Calculated properties

interstitial H near the interface of amorphous Al2O3 on β-Ga2O3(-201), 0.0 Å into the β-Ga2O3 from interface 2, bonded to 1 O at charge +1, bonded to 1 Ga at charge -1 | TASK (remark: one site in one model; its depth differs with its charge; the same calculation in HSE06 missed its lab check) | thermodynamic transition level ε(+1/-1) relative to the β-Ga2O3 VBM: 3.33 eV